{"formula": "(010)-oriented monoclinic Ga4PAs2Sb surface", "sg": "Cm, monoclinic", "case": "4.1 Å thick film", "xc": "PBE", "mean nearest-neighbor separation [Å]": 2.413, "extent of the slab's atomic coordinates along the surface normal [Å]": 3.146, "minimum interatomic distance [Å]": 2.317}
{"formula": "(100)-oriented monoclinic Nb5V2 surface", "sg": "C2/m, monoclinic", "case": "9.3 Å thick film", "xc": "PBEsol", "mean nearest-neighbor separation [Å]": 2.545, "extent of the slab's atomic coordinates along the surface normal [Å]": 7.959, "minimum interatomic distance [Å]": 2.369}
{"formula": "HfZrTiS6", "sg": "R3", "case": "sheet, 1 layer", "xc": "r2SCAN+D3(BJ)", "mean nearest-neighbor separation [Å]": 2.470, "vertical distance between the top and bottom atoms [Å]": 2.852, "a-axis length [Å]": 6.195}
{"formula": "(001)-oriented rock-salt gadolinium nitride surface", "case": "10.0 Å thick film", "xc": "PBE", "mean nearest-neighbor separation [Å]": 2.364, "extent of the slab's atomic coordinates along the surface normal [Å]": 7.359, "minimum interatomic distance [Å]": 2.352}
{"formula": "(111)-oriented cubic TaRu3 surface", "sg": "Pm-3m, cubic", "case": "8.9 Å thick film", "xc": "PBEsol", "mean nearest-neighbor separation [Å]": 2.622, "extent of the slab's atomic coordinates along the surface normal [Å]": 6.557, "minimum interatomic distance [Å]": 2.590}
{"formula": "TiAs2", "sg": "Pnnm", "case": "(010) surface, 9.8 Å film", "xc": "PBEsol", "mean nearest-neighbor separation [Å]": 2.537, "extent of the slab's atomic coordinates along the surface normal [Å]": 9.047, "minimum interatomic distance [Å]": 2.469}
{"formula": "(11-20)-oriented CuPt-ordered InAlP2 surface", "sg": "R3m, rhombohedral", "case": "8.1 Å thick film", "xc": "PBE", "mean nearest-neighbor separation [Å]": 2.404, "extent of the slab's atomic coordinates along the surface normal [Å]": 6.821, "minimum interatomic distance [Å]": 2.344}
{"formula": "(010)-oriented orthorhombic LaAu surface", "sg": "Cmcm, orthorhombic", "case": "11.4 Å thick film", "xc": "r2SCAN", "mean nearest-neighbor separation [Å]": 3.134, "extent of the slab's atomic coordinates along the surface normal [Å]": 8.801, "minimum interatomic distance [Å]": 3.091}
{"formula": "(10-10)-oriented omega-titanium surface", "case": "18.5 Å thick film", "xc": "PBE", "mean nearest-neighbor separation [Å]": 2.670, "extent of the slab's atomic coordinates along the surface normal [Å]": 16.88, "minimum interatomic distance [Å]": 2.581}
{"formula": "(11-20)-oriented hexagonal TaNbN2 surface", "sg": "P-6m2, hexagonal", "case": "8.9 Å thick film", "xc": "PBE", "mean nearest-neighbor separation [Å]": 2.117, "extent of the slab's atomic coordinates along the surface normal [Å]": 7.419, "minimum interatomic distance [Å]": 2.012}
{"formula": "rock-salt SnSe", "sg": "Fm-3m", "case": "(001) surface, 9.0 Å film", "xc": "r2SCAN", "mean nearest-neighbor separation [Å]": 2.898, "extent of the slab's atomic coordinates along the surface normal [Å]": 5.808, "minimum interatomic distance [Å]": 2.891}
{"formula": "(010)-oriented orthorhombic TaNb3O8 surface", "sg": "Cmmm, orthorhombic", "case": "10.4 Å thick film", "xc": "r2SCAN", "mean nearest-neighbor separation [Å]": 1.960, "extent of the slab's atomic coordinates along the surface normal [Å]": 9.509, "minimum interatomic distance [Å]": 1.846}
{"formula": "(010)-oriented orthorhombic TiVO4 surface", "sg": "Cmmm, orthorhombic", "case": "6.4 Å thick film", "xc": "LDA", "mean nearest-neighbor separation [Å]": 1.819, "extent of the slab's atomic coordinates along the surface normal [Å]": 5.797, "minimum interatomic distance [Å]": 1.749}
{"formula": "(10-10)-oriented delta-AuSn surface", "sg": "P63/mmc, hexagonal", "case": "15.0 Å thick film", "xc": "PBEsol", "mean nearest-neighbor separation [Å]": 2.791, "extent of the slab's atomic coordinates along the surface normal [Å]": 13.40, "minimum interatomic distance [Å]": 2.750}
{"formula": "(100)-oriented tetragonal Sr2HfTiO6 surface", "sg": "I4/m, tetragonal", "case": "5.6 Å thick film", "xc": "PBEsol", "mean nearest-neighbor separation [Å]": 2.005, "extent of the slab's atomic coordinates along the surface normal [Å]": 4.742, "minimum interatomic distance [Å]": 1.764}
{"formula": "monoclinic Sb6Se2Te7", "sg": "C2/m, monoclinic", "case": "two-dimensional crystal, 1L", "xc": "r2SCAN+D3(BJ)", "mean nearest-neighbor separation [Å]": 2.915, "vertical distance between the top and bottom atoms [Å]": 7.478, "a-axis length [Å]": 7.281, "unit-cell parameter b [Å]": 12.62}
{"formula": "(10-10)-oriented hexagonal PdCo2 surface", "sg": "P63/mmc, hexagonal", "case": "10.9 Å thick film", "xc": "PBE", "mean nearest-neighbor separation [Å]": 2.430, "extent of the slab's atomic coordinates along the surface normal [Å]": 9.764, "minimum interatomic distance [Å]": 2.364}
{"formula": "(001)-oriented orthorhombic ZrPtSi surface", "sg": "Pnma, orthorhombic", "case": "11.3 Å thick film", "xc": "PBEsol", "mean nearest-neighbor separation [Å]": 2.551, "extent of the slab's atomic coordinates along the surface normal [Å]": 9.949, "minimum interatomic distance [Å]": 2.409}
{"formula": "TiTaSiGe", "sg": "Cm", "case": "(010) surface, 7.1 Å film", "xc": "PBE", "mean nearest-neighbor separation [Å]": 2.517, "extent of the slab's atomic coordinates along the surface normal [Å]": 5.657, "minimum interatomic distance [Å]": 2.472}
{"formula": "(010)-oriented orthorhombic GaAlN2 surface", "sg": "Pmc21, orthorhombic", "case": "10.9 Å thick film", "xc": "PBEsol", "mean nearest-neighbor separation [Å]": 1.866, "extent of the slab's atomic coordinates along the surface normal [Å]": 8.939, "minimum interatomic distance [Å]": 1.806}
{"formula": "(110)-oriented orthorhombic MnFe2Ni3 surface", "sg": "Pmmm, orthorhombic", "case": "4.0 Å thick film", "xc": "PBEsol", "mean nearest-neighbor separation [Å]": 2.368, "extent of the slab's atomic coordinates along the surface normal [Å]": 2.450, "minimum interatomic distance [Å]": 2.349}
{"formula": "(100)-oriented orthorhombic GaB2N3 surface", "sg": "Imm2, orthorhombic", "case": "5.4 Å thick film", "xc": "r2SCAN", "mean nearest-neighbor separation [Å]": 1.557, "extent of the slab's atomic coordinates along the surface normal [Å]": 4.161, "minimum interatomic distance [Å]": 1.455}
{"formula": "(11-20)-oriented hexagonal barium sulfide surface", "sg": "P63/mmc, hexagonal", "case": "10.9 Å thick film", "xc": "r2SCAN", "mean nearest-neighbor separation [Å]": 3.093, "extent of the slab's atomic coordinates along the surface normal [Å]": 8.516, "minimum interatomic distance [Å]": 3.019}
{"formula": "(010)-oriented monoclinic LiAgTa2Te6 surface", "sg": "C2/m, monoclinic", "case": "7.3 Å thick film", "xc": "PBEsol", "mean nearest-neighbor separation [Å]": 2.733, "extent of the slab's atomic coordinates along the surface normal [Å]": 6.007, "minimum interatomic distance [Å]": 2.622}